Calculated properties

PdAuZn in No. 8
functional: r2SCAN+SOC
enthalpy of formation: -0.38 eV/atom

Hf₃TiRh₂ in No. 123
functional: PET-MAD-S 1.6 (machine-learned potential)
enthalpy of formation: -0.61 eV/atom

ZrV₃P₂ in No. 107
functional: LAK
remark: doubtful: it includes the strain energy of another functional's geometry
enthalpy of formation: -0.89 eV/atom

Cd₂Pb₂AsP₂Sb in No. 5
functional: PET-OMat-S (machine-learned potential)
enthalpy of formation: 0.09 eV/atom